Simulation summary

formula  system  theory  remark  binding energy (positive if bound) relative to interstitial H 2.3 Å into the amorphous SiO2 (Fermi level at the VBM of Si) [eV]  binding energy (positive if bound) relative to interstitial H 2.3 Å into the amorphous SiO2 (Fermi level at mid-gap of Si) [eV]
V_O–H complex near the Si(001)/SiO₂ interface  0.3 Å on the silicon side of interface no. 1  HSE06  one site in one model; not checked against measurements  0.58  0.58